First-principles data

ωB97X-D3(BJ) predicts that gaseous SnO(OH)⁻ (singlet, anion of: hydroxooxotin) has a shortest Sn–O bond length (central atom to ligand) of 1.871 Å, a max. central atom-ligand distance d(Sn-O) of 2.064 Å and an O–Sn–O angle of 100 °. r2SCAN+rVV10 predicts that WCl5 adsorbed on H-terminated Si(111), with one H on each top Si atom (undissociated, 0.87 molecules/nm²) has an adsorbate net charge from Bader analysis of -0.12 e, an adsorption-induced vacuum level shift of 0.58 eV and an absolute Hirshfeld spin moment of the adsorbate of 0.98 Bohr magnetons. DFT (r2SCAN) gives C2/m β-Ga2O3 with 1.67% F substitution on the O sublattice (9.5×10²⁰ dopants/cm³) (periodically repeated neutral dopants, site with 3 Ga neighbors (1 tetrahedrally coordinated), r2SCAN lattice constants of the pristine host, site symmetry m, no SOC) (remark: the same calculation in HSE06 missed its lab check; another form is close in energy, and other methods may prefer it) a m_opt,a of the pristine host under rigid-band electron doping to the same carrier concentration of 0.436 m₀, a Drude optical mass parallel to b for the undoped host bands rigidly filled with the same number of conduction electrons of 0.424 m₀ and an optical mass m*_opt normal to the ab plane (undoped host, rigid bands, same electron concentration) of 0.417 m₀. transition-state theory on ωB97M-V//r2SCAN+rVV10 gives the ligand transfer F* + AlCl(CH3)2 → Cl* + AlF(CH3)2, which hands Cl to a top Al atom (originally bonded to 5 F) on amorphous AlF3 (1.39 nm² cell) (remark: r2SCAN+rVV10 missed its lab check on barriers; a higher saddle may lie on the way; a lower path may exist; one site of one small amorphous model; the barrier may be largely the molecule's release from another site; the products lie above the transition state) a log10 of the rate constant (s⁻¹) from the adsorbed state at 150 °C of 1.8, a log10 of the rate constant (s⁻¹) from the adsorbed state at 250 °C of 3.9 and a log10 of the rate constant (s⁻¹) from the adsorbed state at 350 °C of 5.3. ωB97M-V/SMD//B3LYP-D4 with 12 explicit outer waters predicts that the monoanion [LaF3(OH)(H2O)3]⁻ in water solution (capped trigonal prismatic, singlet) has a total outer-water charge (IAO) of -0.42 e. rev-vdW-DF2 predicts that the reaction Ru(C6H6)(chd)* → Ru(cyclo[CCHCHCHCHCH])(chd)* + H* on Ru(0001) precovered with 7.5 NH per nm² (1.59 nm² cell, chd: 1,3-cyclohexadiene) (remark: this method missed its lab check on clean surfaces' barriers; it binds differently on the clean surface) has an E_TS(covered) − E_TS(clean), both relative to the gas phase of 1.17 eV. r2SCAN+rVV10 gives a C adatom on Ta(110) (remark: not checked against measurements) an adsorption energy relative to the free atom (negative = bound) of -9.145 eV. PBEsol on rescaled r2SCAN geometries (VASP) predicts that C_Ga at the (110) APB in GaP (space group F-43m) (translated along the interface relative to the ideal geometry, total charge +1) (remark: not checked against measurements; the reference site may not be converged) has an E_seg at the site nearest the fault plane, negative for binding of -0.693 eV.